Computed values

Q: What does PET-OMat-S (machine-learned potential) give for TiTa2W3N6 (space group P3m1)?
A: The Hill-averaged shear modulus G_H is 169.3 GPa, the Young's modulus (Voigt–Reuss–Hill average) is 432.8 GPa, the second-order elastic constant C11 is 584.4 GPa, the second-order elastic constant C12 is 177.8 GPa, the second-order elastic constant C13 is 199.3 GPa and the second-order elastic constant C33 is 608.9 GPa.

Q: What does PET-OMat-S (machine-learned potential) give for Al4 Co5 La2 Pt1 (space group Cmmm)?
A: The Hill-averaged shear modulus G_H is 62.71 GPa, the Young's modulus (Voigt–Reuss–Hill average) is 160.5 GPa, the highest Gamma-point phonon wavenumber of the calculated cell is 398.1 cm^-1, the Poisson's ratio from the Hill-averaged bulk and shear moduli is 0.279, the longitudinal sound velocity v_l (polycrystalline) is 5.212 km/s and the speed of sound (shear waves, polycrystal) is 2.884 km/s.

Q: What does BLYP give for Au1 Br1 O2 Sr2 (space group R3̄m)?
A: The Hill-averaged shear modulus G_H is 16.86 GPa, the Young's modulus (Voigt–Reuss–Hill average) is 44.73 GPa, the second-order elastic constant C11 is 72.08 GPa, the second-order elastic constant C12 is 34.86 GPa and the second-order elastic constant C13 is 24.75 GPa.

Q: What does DFT-PBEsol give for Hf3SnO8 (space group P-43m)?
A: The Hill-averaged shear modulus G_H is 58.24 GPa, the Young's modulus (Voigt–Reuss–Hill average) is 161.6 GPa, the second-order elastic constant C11 is 390.5 GPa, the second-order elastic constant C12 is 163.2 GPa and the second-order elastic constant C44 is 35.92 GPa.